Computed values

Crystal & Space group & Case & Functional & Result \\
\hline
orthorhombic GaAlPAs & Pmc2₁ & sheared by +3.6% between the [001] and [010] axes & PET-MAD-S 1.6 (machine-learned potential) & total energy per atom referenced to zero strain 2.968 meV atom⁻¹; shear stress 1.262 GPa \\
monoclinic SnSSe & C2/m & [010] axis strained by +2%, remaining dimensions unchanged & PET-OMat-S+D3(BJ) (machine-learned potential) & total energy per atom referenced to zero strain 3.394 meV atom⁻¹; uniaxial stress (+ tensile, − compressive) 2.132 GPa \\
orthorhombic ZnNa₂Si₂O₆ & Fdd2 & +1.5% strain applied along the [010] axis & PET-OMat-S+D3(BJ) (machine-learned potential) & total energy per atom referenced to zero strain 0.653 meV atom⁻¹; uniaxial stress (+ tensile, − compressive) 1.086 GPa \\
zinc-blende cadmium selenide & F4̄3m & -0.5% strain applied along the [110] axis & bond-order (force field) & total energy per atom referenced to zero strain 0.138 meV atom⁻¹; uniaxial stress (+ tensile, − compressive) -0.307 GPa \\
SrC2N2Se2 & C2/c & -3.6% uniaxial strain along [001], other dimensions held & PET-MAD-S 1.6 (machine-learned potential) & total energy per atom referenced to zero strain 3.985 meV atom⁻¹; uniaxial stress (+ tensile, − compressive) -1.812 GPa \\
tetragonal PbLa₂S₄ & I4̄2d & [110] axis strained by +3%, remaining dimensions unchanged & PET-MAD-S 1.6+D3(BJ) (machine-learned potential) & total energy per atom referenced to zero strain 5.151 meV atom⁻¹; uniaxial stress (+ tensile, − compressive) 1.910 GPa \\
chalcopyrite cadmium silicon arsenide & - & (001)-plane biaxial strain: +1.5% & PET-OMat-S+D3(BJ) (machine-learned potential) & total energy per atom referenced to zero strain 2.532 meV atom⁻¹; ⟨σ∥⟩ (tension positive) 1.067 GPa \\
YRe2SiC & Cmcm & +1% biaxial strain in the (001) plane & PET-OMat-S (machine-learned potential) & total energy per atom referenced to zero strain 3.117 meV atom⁻¹; ⟨σ∥⟩ (tension positive) 3.109 GPa \\